First-principles data

Task: estimate the r²SCANh result for α-Ga$_4$GeO$_8$.
Answer: theoretical least direct gap 4.12 eV, theoretical band gap with spin-orbit coupling 4.10 eV, density 5.70 g/cm³ and energy above competing phases 2 meV/atom

Task: estimate the r2SCAN result for Mg$_3$Se$_2$S in No. 164.
Answer: theoretical least direct gap 3.49 eV

Task: estimate the HSE06 result for Ba$_5$Sb$_2$O$_2$ in No. 9.
Answer: theoretical least direct gap 1.67 eV

Q: What does HSE06 give for NdSiS$_3$ in No. 14 (remark: 4f levels left out)?
A: The theoretical least direct gap is 3.24 eV and the theoretical band gap with spin-orbit coupling is 3.01 eV.

Q: What does HSEsol give for K$_2$HgGeSe$_4$ in No. 121?
A: The theoretical least direct gap is 2.50 eV, the theoretical band gap with spin-orbit coupling is 2.27 eV, the density is 5.13 g/cm³ and the energy above competing phases is -7 meV/atom.

Q: What does HSEsol give for ZnInAsTe in No. 160?
A: The theoretical least direct gap is 0.97 eV, the theoretical band gap with spin-orbit coupling is 0.76 eV, the density is 5.71 g/cm³ and the energy above competing phases is 14 meV/atom.

Q: What does HSE06 give for KNaGeO3 in Pna21?
A: The theoretical least direct gap is 5.01 eV and the theoretical band gap with spin-orbit coupling is 5.01 eV.

Task: estimate the HSE06 result for Tl$_2$BeCl$_4$ in No. 62.
Answer: theoretical least direct gap 5.05 eV and theoretical band gap with spin-orbit coupling 4.63 eV

Task: estimate the HSE06 result for HfTi$_2$O$_6$ in No. 136.
Answer: theoretical least direct gap 3.86 eV and theoretical band gap with spin-orbit coupling 3.74 eV

Q: What does HSE06 give for RbNa$_2$YI$_6$ in No. 5?
A: The theoretical least direct gap is 4.34 eV and the theoretical band gap with spin-orbit coupling is 3.91 eV.

Task: estimate the HSE06 result for Na$_4$CdO$_3$ in No. 9.
Answer: theoretical least direct gap 2.36 eV

Task: estimate the r²SCANh result for Cu2Al2SeS3 in C2.
Answer: theoretical least direct gap 2.77 eV, theoretical band gap with spin-orbit coupling 2.77 eV, density 3.87 g/cm³ and energy above competing phases 6 meV/atom